Calculated properties

PBEsol gives FePt3Ni12 (space group P4/mmm) (lattice fixed to that of FeCo3Ni12) a net spin moment of 0.65 μB/atom.
PET-OMat-S (machine-learned potential) predicts that CaLaAuGa (space group P-43m) has an E_form of -0.64 eV per atom.
r²SCAN predicts that V2CrIr9 (space group P4/mmm) has a cell parameter a of 3.810 Å, a lattice constant c of 11.43 Å, a crystallographic density Dx of 18.86 g cm⁻³ and an average distance from each atom to its closest neighbor of 2.680 Å.
r2SCAN+D3(BJ) predicts that carbon disulfide (space group P42/mnm) (remark: doubtful) has an electron effective mass m* of 1.51 m_0.
HSE06+D3(BJ) gives C36H22Br3N10 (space group P-1) (pressure: 0.5 GPa) (remark: doubtful: the run may have ended in a false, metastable or unconverged electronic or spin state) a calculated energy band gap of 0.00 eV.
r2SCAN+D4 predicts that bismuth oxyfluoride (space group R-3m) (+1.5% shear deformation between [1-100] and [0001]) has a calculated energy band gap of 3.47 eV. Experiment gives unstrained BiOF (P4/nmm) a band gap of 3.4 eV.
SevenNet-0 (machine-learned potential) gives TaCr2Co5 (space group Cmmm) an incompressibility of 195 GPa.
r2SCAN+rVV10 predicts that Al3B5N5As3 (space group P3m1) has an atomic volume of 11.2 Å³/atom.
PET-OMat-S (machine-learned potential) predicts that PbZn4SSe4 (space group I-4m2) has an atomic volume of 25.6 Å³/atom.
PBEsol+DMFT gives Ti2AlC MAX phase (space group P63/mmc) a long-time d-shell moment in the paramagnet (maximum over sites) of 0.068 μB, an instantaneous d-shell moment (maximum over sites) of 1.553 μB and a quasi-particle mass in units of the bare band mass of 1.100.
HSE06 predicts that y-yttrium disilicate (+1% biaxial strain parallel to (010), zero out-of-plane strain) has a calculated energy band gap of 6.98 eV.
HSE06+BSE gives perovskite MgGeO3 (space group Pnma) a n_BSE(589 nm) of 1.972. In experiments on MgGeO3 (phase not stated), the refractive index is 1.741 (at 589 nm, least principal value).
PBEsol gives delafossite copper scandium oxide (space group R-3m) an elastic tensor component C33 of 392.2 GPa, an elastic tensor component C44 of 18.58 GPa, a Voigt-Reuss-Hill Poisson ratio ν_VRH of 0.359, a longitudinal acoustic velocity (polycrystalline average) of 6.729 km s⁻¹, an aggregate shear-wave velocity VS of 3.152 km s⁻¹ and a ΘD (elastic) of 453.9 K.
r²SCAN gives GdNiPd3In (space group R3m) (remark: doubtful: it includes the strain energy of another functional's geometry) an E_form of -0.59 eV per atom.
r²SCAN predicts that FrCu3S2 (space group P-3m1) has an electron effective mass m* of 0.45 m_0.
r²SCAN gives BaPtTeO6 (space group P312) an electron effective mass m* of 1.49 m_0.
r²SCAN predicts that Hf4PtPd (space group P4/mmm) ((001) in-plane biaxial strain of -0.75%) has an atomic volume of 19.1 Å³/atom.
MACE-MPA-0 (machine-learned potential) gives Zr2AuAl (space group I4/mmm) an elastic tensor component C44 of 76.06 GPa, a Voigt-Reuss-Hill Poisson ratio ν_VRH of 0.312, a longitudinal acoustic velocity (polycrystalline average) of 4.501 km s⁻¹, an aggregate shear-wave velocity VS of 2.355 km s⁻¹ and a ΘD (elastic) of 293.4 K.
PET-OMat-S (machine-learned potential) gives SmRhP (space group I41md) (remark: without LO-TO splitting) a maximum zone-center phonon frequency (no LO-TO splitting) of 348 cm⁻¹.
r²SCAN gives LaGe2BiO6 (space group R-3m) an electron effective mass m* of 0.70 m_0.
HSE06+BSE gives high-temperature hexagonal barium aluminate ([0001] axis strained by +2.4%, remaining dimensions unchanged) a n_BSE(589 nm) of 1.790. Measurements on unstrained BaAl2O4 (P63) find a refractive index of 1.683 (at 589 nm).
HSE06 gives In2Al4As5Sb (space group P3m1) (at 4 GPa) a ΔV/V of -5.277 %.
HISS gives C6H4S4 (space group P21/c) (at 6 GPa) an electron effective mass m* of 0.93 m_0.
PET-MAD-S 1.6+D3(BJ) (machine-learned potential) gives Bi2Se2ICl (space group P3m1) an atomic volume of 31.9 Å³/atom.